DFT results

[RPBE+D4] coincidence interface of NiAl(110) with two sheets of graphene, 9:20 coincidence cell, 30° rotation, graphene strained 0.8% and -1.2% (remark: the same calculation in r2SCAN missed its lab check; an idealized interface): thermodynamic work of adhesion = 0.43 J/m^2
[rev-vdW-DF2] reaction MoH2Cp2* + O* → MoH2(cyclo[CCHCHCHCH])(Cp)* + OH* on Mo(110): transition-state C–H bond length for the bond being broken = 1.53 Å, length of the forming H-O bond in the transition state = 1.20 Å, ν_imag of the transition state (magnitude, slab frozen) = 1337 cm^-1, net Bader charge of the adsorbate at the transition state = -2.12 e
[HSE06] wurtzite GaN (P63mc), P on N's site next to a vacancy of N, charge 0, spin 1/2, about Cs symmetry, nucleus: N with 4 Ga at 1.93 to 1.97 Å, 4.69 Å from the atom with the most spin: p-projected spin magnetization within the atom's PAW sphere = 0.049 electrons
[transition-state theory on HSE06-D3(BJ)//r2SCAN+rVV10] clean Si(001)-(2×1) surface, εxx = εyy = +3.0%, reaction Ge2H6(g) → GeH3* + GeH3* (dissociative adsorption; the two halves go to facing atoms of two dimer rows) at whichever two nearby dimer atoms give the lowest path (bare Si and bare Si), 2.51 nm² surface cell (remark: r2SCAN+rVV10 missed its lab check on barriers; the path was followed in a higher electronic state): log10 of the number of barrier crossings per second per free site from the gas at 1 Torr, 400 °C = 3.5, log10 of the number of barrier crossings per second per free site from the gas at 1 Torr, 600 °C = 3.2, log10 of the number of barrier crossings per second per free site from the gas at 1 Torr, 800 °C = 3.0, log10 of the number of barrier crossings per second per free site from the gas at 1 Torr, 1000 °C = 2.9, log10 of the rate coefficient in s⁻¹ for crossing the barrier out of the adsorbed state at 400 °C = 8.2, log10 of the rate coefficient in s⁻¹ for crossing the barrier out of the adsorbed state at 600 °C = 9.2